Zn4MgS3Te2 [I-4m2, tetragonal] was studied in r²SCAN (remark: doubtful), where its hole mass (harmonic mean over directions) equals 0.614 m_e.
Cu2Mg2Ca3As4 [P-3m1, trigonal] was studied in r²SCAN, where its hole mass (harmonic mean over directions) equals 0.163 m_e.
Within r2SCAN+D3(BJ)-ATM, Hf2MgCaO6 [Imm2, orthorhombic] is found to have a hole mass (harmonic mean over directions) of 1.068 m_e.
Within MS2, SnPtYLi [F-43m, cubic] is found to have a hole mass (harmonic mean over directions) of 0.256 m_e.